compound; system; theory; ⁶⁹Ga quadrupolar coupling constant CQ [MHz]; electric field gradient asymmetry parameter; Voronoi spin population of the atom [electrons]; l = 0 projected spin population in the atom's PAW sphere [electrons]; p-orbital spin population in the atom's PAW sphere [electrons]; integrated d spin density inside the atomic PAW sphere [electrons]
alpha-gallium mononitride; Mg–Be defect pair (Mg_{Ga}–Be_{Ga}), charge -1, spin 1/2, about C1 symmetry, nucleus: Ga with 4 N at 1.93 to 1.97 Å, 1.97 Å from the atom with the most spin; HSE; 8.59; 0.64; -0.006; -0.005; -0.011; 0.009